Calculated properties

compound & space group & case & method & result \\
\hline
Au-Hg compound AuHg2 & No. 140 & - & r²SCAN & spin polarisation of the current, negative for the minority spin 0.00 %; lowest plasma frequency of any direction 5.36 eV; highest plasma frequency of any direction 6.55 eV; resistivity times mean free path 15.1 10⁻¹⁶ Ω m²; resistivity times mean free path, along the best axis 13.9 10⁻¹⁶ Ω m²; resistivity times mean free path, along the worst axis 18.0 10⁻¹⁶ Ω m² \\
La2 Mo2 Nb1 O12 Tl1 & No. 2 & - & r²SCAN & density 5.82 g/cm³; energy above competing phases 4 meV/atom; cohesive energy 6.20 eV/atom \\
dolomite-type MgSn(BO3)2 (10-14) surface & - & - & r²SCAN & ionization energy 7.13 eV \\
titanium vanadium molybdenum carbide Ti2VMoC4 & No. 194 & - & linear response in r²SCAN & electron-phonon coupling λ 0.41 \\
Pd8O4BrCl7 & Pmm2 & - & r²SCAN with the gap of HSE06, with independent particles & film's extinction coefficient k at 193 nm 1.16; film's refractive index n at 193 nm 2.20 \\
Al1 Be2 Co1 Lu2 O8 & No. 14 & - & r²SCAN & volume 10.1 Å³ per atom \\
Zr-Os-Al compound Zr3Os4Al & No. 166 & spin-orbit: if heavy & the Boltzmann equation for a metal (on r²SCAN's electron-phonon coupling, with PBEsol's spin-orbit correction) & phonon-limited resistivity at 300 K in r2SCAN, with any correction for spin-orbit coupling 16.00 μΩ cm; phonon-limited resistivity at 300 K along the best direction in r2SCAN, with any correction for spin-orbit coupling 15.60 μΩ cm; ratio of the highest to the lowest resistivity by direction in r2SCAN, with any correction for spin-orbit coupling 1.04; mean free path of electrons at 300 K in r2SCAN, with any correction for spin-orbit coupling 12.9 nm; Drude lifetime of the electrons at 300 K 20.6 fs; resistivity at 300 K of a square wire 8 nm wide in r2SCAN, with any correction for spin-orbit coupling 36.9 μΩ cm \\
SrMnSn & P4/nmm & double counting: fixed, bands: r2scan, kelvin: 600, wavelength: 5000 & r²SCAN+DMFT at 600 K with a fixed double counting & paramagnet's gap in DMFT's optics 0.0 eV; reflectance at 5000 nm by DMFT 54 %; absorption coefficient at 5000 nm by DMFT 6.4 per μm; weight of the conductivity under 0.5 eV by DMFT, as a share of the bands' 37 %; solar absorptance of a flat surface by DMFT 56 %; daylight transmittance of a metal's 10 nm film by DMFT 36 % \\